First-principles data

According to r2SCAN, a defect pair of the vacancy and F in an interstitial position in diamond-cubic germanium [Fd3̄m] (experimental lattice constants, q = -3) (remark: such values missed their lab check; one k-point can split like atoms by about 0.3 eV) has a germanium 2p initial-state chemical shift in binding energy, referenced to the perfect lattice and averaged over the 2 atoms in the lower-valued of 2 distinct sets lying 2.3 Å from the centre of the defect of -1.14 eV, a Ge 2p BE(defective) − BE(pristine), initial state only, single atom, higher-valued of 2 kinds of site at 2.3 Å from the defect centre of -1.05 eV, an initial-state Ge 2p core-level binding energy shift relative to the pristine crystal for an atom 2.4 Å from the defect center of -0.30 eV, an initial-state Ge 2p core-level binding energy shift relative to the pristine crystal for an atom 3.6 Å from the defect center of -0.57 eV, a germanium 2p initial-state chemical shift in binding energy, referenced to the perfect lattice and averaged over the 2 atoms in the lower-valued of 2 distinct sets lying 3.7 Å from the centre of the defect of -0.62 eV and an initial-state Ge 2p core-level binding energy shift relative to the pristine crystal, averaged over 2 atoms at 3.7 Å from the defect center (higher value of 2 inequivalent site types at that distance) of -0.49 eV.